Calculated properties

formula  symmetry  system  functional  remark  result
SiO2 layer on the (001) surface of silicon  -  added Al atom (bonded to 3 O at 1.67 to 1.69 Å; 3.2 Å into the amorphous SiO2 from the interface) at a Si dangling bond (backed by three O) with Al in place of the Si (charge 0; 3.2 Å into the amorphous SiO2 from the interface) in a stack  HSE06 ΔSCF  atoms' shifts narrowly missed their lab check; one small model of the interface  Al 2p peak position in binding energy (zero at the Si VBM, one-point experimental calibration) 75.32 eV
rearranged form of fluorinated monoclinic HfO2(-111), with F, after adsorbing 1.5 HF per nm²  -  removal of one surface atom as H2O(g), 1.31 nm² cell  rev-vdW-DF2//r2SCAN+rVV10  not checked against measurements; a rebuilt layer, which a real surface needn't reach; an upper bound  lowest removal energy found among the sites, with any ligands supplied by the surface 1.36 eV
Mn_1 on Ir(100)  -  -  RPBE  the same calculation in r2SCAN+rVV10 missed its lab check on metal adatoms  adatom binding energy relative to the free atom (negative = bound) -4.026 eV
reaction Ru(cymene)(chd)* → Ru(cyclo[CH2CHCHCHCHCH])(cymene)* + H* on Ru(10-15) precovered with 5.9 O per nm²  -  1.69 nm² cell, chd: 1,3-cyclohexadiene, cymene: p-cymene  optB88-vdW//rev-vdW-DF2  the same calculation in rev-vdW-DF2 missed its lab check on clean surfaces' barriers; the layer rearranges into a higher form than its reference, and a lower one may exist; an adsorbate's ring lies on the surface, and has nearly left its metal; an adsorbed state may be short-lived; it may split as it lands; the barrier may be far too high, as the path may not begin at the reactant's lowest pose; the search may have missed a lower arrangement of the layer  forward activation barrier from the adsorbed reactant 0.62 eV
vapor-phase conversion of Pt(CH3)2(CO) into PtH(CH3)2Br(CO) via HBr oxidative addition  -  -  transition-state theory with Eckart tunneling on CCSD(T)//ωB97X-D3(BJ)  the same calculation in ωB97M-V missed its lab check on rates; part of the path wasn't followed, so the barrier may be higher; overstated, as the saddle lies below the reactants; may be far slower at low pressure; its basis overbinds saddles with such heavy atoms, so the barrier is probably too low  log10 of the high-pressure-limit rate constant (cm³ molecule⁻¹ s⁻¹) at 100 °C -9.6; log10 of the high-pressure-limit rate constant (cm³ molecule⁻¹ s⁻¹) at 200 °C -9.7; log10 of the high-pressure-limit rate constant (cm³ molecule⁻¹ s⁻¹) at 300 °C -10.1; log10 of the high-pressure-limit rate constant (cm³ molecule⁻¹ s⁻¹) at 400 °C -10.5
hydroxylated α-Al2O3(0001), with 15.3 bridging OH per nm²  -  reaction O-H* + O-Si(OH)3* → (O)2Si(OH)2* + H2O (condensation; following O-H* + SiCl4 → O-SiCl3* + HCl and then O-SiCl3* + H2O → O-SiCl2(OH)* + HCl and then O-SiCl2(OH)* + H2O → O-SiCl(OH)2* + HCl and then O-SiCl(OH)2* + H2O → O-Si(OH)3* + HCl; the grafted Si is bonded to one O of the surface), 1.37 nm² cell  r2SCAN+rVV10  -  top of the slab's occupied states referenced to vacuum before the step -6.60 eV; energy of the slab's lowest unoccupied state relative to the vacuum level before reaction -1.27 eV; highest occupied orbital energy E_HOMO of the reacted slab (vacuum level at zero, any gaseous product desorbed) -5.60 eV; slab LUMO energy relative to vacuum after the reaction step (any gaseous product removed) -0.68 eV
β-Si3N4(0001) with surface group densities of 6.0 nm⁻² for NH2 and 6.0 nm⁻² for NH  -  etch step (*N)2(*NH)Si(SH) + HCl(g) → (*N)2(*NH)SiCl + H2S(g) (HCl replacing SH), supercell cross-section 1.50 nm²  transition-state theory on HSE06-D3(BJ)//r2SCAN+rVV10  r2SCAN+rVV10 missed its lab check on barriers; a higher saddle may lie on the way; a lower path may exist; the saddle may be that of another motion  log base 10 of the number of barrier crossings per second per open site from the gas at 250 °C and 1 Torr -9.6; log base 10 of the number of barrier crossings per second per open site from the gas at 600 °C and 1 Torr -4.3
amorphous Ga-Zn-O with Ga:Zn = 1:2  -  Ga atom (bonded to 4 O; 3.03 Å from the defect) at an O vacancy holding two H (charge +2; as one H on metal and a hydroxyl; the missing O was bonded to 1 Ga and 3 Zn; nearest metals Zn at 1.7 Å, Zn at 2.0 Å, Zn at 2.9 Å, Ga at 3.0 Å and Zn at 3.1 Å)  r2SCAN meta-GGA  not checked against measurements; a learned potential made the glass; includes a lasting rearrangement of the glass; without the cell's charged background, about 0.2 eV higher per unit of positive charge; with the core hole its sign may differ  initial-state chemical shift of the Ga 1s binding energy from its mean in the defect-free film 0.33 eV; Ga 1s binding energy shift in the initial-state approximation, relative to the same atom without the defect -0.12 eV
Pd2Si  P-62m  Nb migration by the vacancy mechanism, on Pd's site, paired with a vacancy of Pd  PBEsol on r2SCAN geometries  not checked against measurements  solute–vacancy binding energy (positive = attractive) 0.16 eV
interstitial O in amorphous In-Ga-Zn oxide (In:Ga:Zn = 1:1:2)  -  -  HSE06 (relaxed in HSE06)  a learned potential made the glass; not checked against measurements; it may sooner change its charge at some sites; a lower hop is often missed  standard deviation over sites of the lowest single-hop barrier (charge -2, the spare oxide ion moves on) 0.39 eV
gaseous RuMeCl2  -  name: dichloro(methyl)ruthenium  binary-encounter-Bethe (BEB) theory on Hartree-Fock orbitals with an ωB97M-V threshold  not checked against measurements  total ionisation cross section σ_ion for 10 eV electrons 0.0335 Å²; total ionisation cross section σ_ion for 12 eV electrons 0.230 Å²; total ionisation cross section σ_ion for 15 eV electrons 1.75 Å²; total ionisation cross section σ_ion for 20 eV electrons 4.85 Å²
the aqueous cleavage of the Ge-Si bond of GeH2(SiH3)-SiH3 (a cluster model of SiGe) by OH⁻  -  4 further explicit waters, etchant at 1 mol/L, direct path with no adduct  ωB97M-V/SMD//B3LYP-D4  this method missed its lab check; ωB97M-V's barriers for Ge and SiGe are far above those from measured etch rates  effective activation Gibbs energy at 25 °C (maximum rise above the lowest preceding minimum, reactants included) 120.0 kJ/mol; log10 of the Eyring rate constant per bond (s⁻¹) at 25 °C and 1 M etchant -8.2; log_10 of the per-bond second-order Eyring rate constant (M⁻¹ s⁻¹) at 25 °C in the dilute limit -8.2
ordered Hf0.5Zr0.5O2  Pc  (Y(Hf) + Y(Zr)) complex, atomically ordered alloy, global-minimum geometry for each charge state q  HSE06 hybrid DFT  the pair may not be bound; its two charges lie on unlike sites or axes; not checked against measurements  Fermi level above E_V at which the stable charge state changes between 0 and -2, for a hydrostatic volume change of -1.5% 0.895 eV; Fermi level above E_V at which the stable charge state changes between 0 and -2, for a hydrostatic volume change of +1.5% 0.956 eV; defect level E(0/-2) − E_v, (001) biaxial strain of -2% 0.904 eV; defect level E(0/-2) − E_v, (001) biaxial strain of +2% 0.949 eV; thermodynamic transition level ε(0/-2) relative to the valence band maximum, uniaxial stress along [100] giving -1% strain 0.926 eV; thermodynamic transition level ε(0/-2) relative to the valence band maximum, uniaxial stress along [100] giving +1% strain 0.922 eV
the gas-phase protolysis Ga(CH3)3 + PH3 → Ga(CH3)2(PH2) + CH4  -  -  transition-state theory with Eckart tunneling on r2SCAN-D4//ωB97X-D3(BJ)  the same calculation in ωB97M-V missed its lab check on rates  log10 of the high-pressure-limit rate constant (cm³ molecule⁻¹ s⁻¹) at 100 °C -24.7; log10 of the high-pressure-limit rate constant (cm³ molecule⁻¹ s⁻¹) at 200 °C -22.4; log10 of the high-pressure-limit rate constant (cm³ molecule⁻¹ s⁻¹) at 300 °C -20.7; log10 of the high-pressure-limit rate constant (cm³ molecule⁻¹ s⁻¹) at 400 °C -19.5
bare InP(110)  -  band of the antisymmetric Hf-Cl stretch of Cl bonded to Hf and In (one mode per cell) at the reacting site after the step HfCl4 → HfCl3* + Cl*, 1.5 nm² cell  rev-vdW-DF2  the product may have lower forms  average interatomic distance in the bonds that stretch 2.343 angstrom
MoP  P-6m2  (11-20) surface, WC-type structure, 16.2 Å slab, cut between atomic planes 1.62 Å apart, with Mo and P outermost on both sides, reconstructed in a cell of 3.18 × 11.21 Å, on one of the slab's two faces, for the P atom 0.44 Å below the outermost atom  r2SCAN meta-GGA  r2SCAN probably overstates the clean faces' magnetism; may depend on the slab's thickness  partial charge from Bader analysis -0.68 e; shortest P-Mo interatomic distance, lower of 2 distinct values 2.428 angstrom; nearest-neighbor P–Mo distance (larger of 2 distinct values) 2.429 angstrom
CuCl2(001) facet  -  reaction Cu* + 2 Cl* + CF3COOH(g) → Cu vacancy + CuCl(CF3COO)(g) + HCl(g) at a top Cu atom (originally bonded to 4 Cl), 1.67 nm^2 surface supercell  HSE06-D3(BJ)//r2SCAN+rVV10  r2SCAN+rVV10 missed its lab check on which materials etch; a lower magnetic state may exist; its electronic state is in doubt  overall reaction energy, normalised to the number of atoms removed 3.84 eV
BF3 on a fluorinated β-Ga2O3(010) slab with 2.9 terminal and 8.7 bridging F per square nanometre  -  adsorbed without dissociation, 0.73/nm²  RPBE-D3//r2SCAN+rVV10  not checked against measurements; the surface is metastable, as it has a lower form  adsorption energy, defined as E(adsorbate/surface) − E(surface) − E(free adsorbate) -0.53 eV
gaseous HfH(NMe2)  -  name: (dimethylamido)hydridohafnium  binary-encounter-Bethe (BEB) theory on G0W0 levels//ωB97X-D3(BJ)  not checked against measurements; the spin-orbit correction may lower a closed shell slightly too much  Maxwellian electron-impact ionization rate coefficient at T_e = 2 eV 2.4e-15 m³/s; Maxwellian electron-impact ionization rate coefficient at T_e = 3 eV 1e-14 m³/s; Maxwellian electron-impact ionization rate coefficient at T_e = 5 eV 4e-14 m³/s; Maxwellian electron-impact ionization rate coefficient at T_e = 10 eV 1.5e-13 m³/s
orthorhombic (Pca2_1) HfO2(001) ferroelectric capacitor with W-terminated WN(0001) electrodes at zero bias  -  single-domain film of 8 cation layers, sharp interfaces, WN (NiAs structure) strained to the film lattice, P relative to cubic fluorite  r2SCAN+rVV10  this method missed its lab check; the electrode is strained by up to 6.7%; includes any change in the interface's bonding  electron barrier change ΔΦ_n upon polarization switching (away from the electrode minus toward it) -0.51 eV; effective interfacial screening length -0.037 angstrom
GaP  -  Nb(Ga), net magnetization 2 μB (q = 0), 1 μB (q = -1)  r2SCAN meta-GGA  the spin is unsure  ΔQ (0/-1) 0.93 amu^½ Å; peak atomic displacement for the 0/-1 charge-state pair 0.05 angstrom
h-BN  -  (C(N) + O(N)) complex, at the measured lattice, charge +1, spin 1/2, about Cs symmetry, nucleus: O with 3 B at 1.47 to 1.50 Å, part of the defect, 2.54 Å from the atom with the most spin  r2SCAN on HSE06 geometries  in a test radical the isotropic part was over 25% off the all-electron value  a_iso(¹⁷O) -0.50 MHz; axial component of the ¹⁷O hyperfine tensor, (A∥ − A_iso)/2 -1.09 MHz
unsupported (10-10) film of hexagonal (P-3m1) La2O3, 4 cation layers thick  -  2×1 slab supercell, top and bottom each binding 5 H2O per 48 Å² cell, (hkl) in the 3.9 × 3.9 × 6.1 Å setting  r2SCAN on r2SCAN+rVV10 geometries  not checked against measurements; sensitive to the arrangement of H  abs(E_vac(top face) − E_vac(bottom face)) 0.00 eV
NbC  Fm-3m  Au on C's site, rich limits set by the pure elements or spontaneous vacancies, ignoring other compounds  optB86b-vdW on r2SCAN geometries  not checked against measurements  Au impurity formation energy in the Nb-rich limit, referenced to bulk Au 4.17 eV; Au impurity formation energy in the C-rich limit, referenced to bulk Au 4.29 eV
amorphous In-Zn oxide (In:Zn = 1:1)  -  O atom (bonded to 2 In and 2 Zn; 3.23 Å from the defect) at an O vacancy (charge +2; the missing O was bonded to 2 In and 2 Zn; nearest metals In at 2.2 Å, Zn at 2.3 Å, Zn at 2.5 Å, In at 2.7 Å and Zn at 2.9 Å)  r2SCAN meta-GGA  not checked against measurements; a learned potential made the glass; includes a lasting rearrangement of the glass; without the cell's charged background, about 0.2 eV higher per unit of positive charge; with the core hole its sign may differ  initial-state chemical shift of the O 1s binding energy from its mean in the defect-free film 0.49 eV; O 1s binding energy shift in the initial-state approximation, relative to the same atom without the defect 0.10 eV
pre-reactive complex for gas-phase ligand exchange between AlH(CH3)Cl and AlH3 to form AlH2Cl and AlH2(CH3)  -  multiplicity: singlet  r2SCAN-D4//ωB97X-D3(BJ)  not checked against measurements  enthalpy change from the free reactants at 298 K -145.3 kJ/mol
surface reaction SiH2Cl2(a) → SiH2Cl(a) + Cl(a) on the Si termination of TaSi2(10-12) in the presence of 11.8 preadsorbed Si atoms per nm²  -  cell cross-section 1.53 nm^2  optB88-vdW//rev-vdW-DF2  the same calculation in rev-vdW-DF2 missed its lab check on clean surfaces' barriers  forward activation barrier from the adsorbed reactant 0.63 eV; reverse activation barrier from the separately adsorbed products 1.64 eV; energy of the activated complex relative to the reactant in the gas phase 0.06 eV
La in place of Hf at the 180° domain wall on (010) in polar orthorhombic (Pca21) HfO2  -  with the tetragonal pattern reversed and the polar layers in register, which is locally Pbca, at +1% biaxial strain across the polar axis, charge -1, defect at (0, 0, 0) of the non-polar parent's cell, one defect per 53 Å² of wall, wall moving with oxygen crossing the cation plane  r2SCAN on r2SCAN+rVV10 geometries  not checked against measurements  intrinsic domain-wall motion barrier (no defect) for the same wall area 0.898 eV
elementary step MoOCl3* → MoCl3* + O* on Al-covered Mo(110) with 14.3 preadsorbed Al atoms per nm²  -  cell cross-section 1.12 nm^2  rev-vdW-DF2  this method missed its lab check on clean surfaces' barriers; it may split as it lands; further bonds break past the saddle  forward activation barrier from the adsorbed reactant 0.30 eV
gaseous [CuI]2  -  name: copper monoiodide dimer  binary-encounter-Bethe (BEB) theory on G0W0 levels//ωB97X-D3(BJ)  not checked against measurements  total ionisation cross section σ_ion for 70 eV electrons 15.7 Å²; total ionisation cross section σ_ion for 100 eV electrons 15.9 Å²; total ionisation cross section σ_ion for 200 eV electrons 14.1 Å²; total ionisation cross section σ_ion for 500 eV electrons 9.43 Å²; total ionisation cross section σ_ion for 1000 eV electrons 6.11 Å²
amorphous In-Zn-O with In:Zn = 2:1  -  O atom (bonded to 4 In; 2.84 Å from the defect) at an O vacancy (charge +2; the missing O was bonded to 3 In and 1 Zn; nearest metals In at 2.3 Å, In at 2.5 Å, In at 2.6 Å, In at 2.8 Å and Zn at 2.9 Å)  LAK on r2SCAN geometries  such values missed their lab check; a learned potential made the glass; includes a lasting rearrangement of the glass  ¹⁷O C_Q -2.07 MHz
monoclinic ZrO2  -  (N(O) + Ti(Zr)) complex, lowest formation energy configuration for each q  DD-r2SCAN  not checked against measurements  V_rel (q = +2, E_F = VBM) -3.3 Å^3; Ω_rel for q = +2 with E_F at the conduction-band minimum -2.6 Å^3